Simulation summary

crystal  space group  method  Au 5d orbital occupancy per atom  E_F-referenced center of mass of the occupied Au 5d partial DOS [eV]  Ga 4s orbital occupancy per atom  E_F-referenced center of mass of the occupied Ga 4s partial DOS [eV]  Ga 4p orbital occupancy per atom  E_F-referenced center of mass of the occupied Ga 4p partial DOS [eV]
Sr2MgAu3Ga4  P-4m2  r²SCAN  9.6  -5.04  1.5  -6.22  2.7  -2.57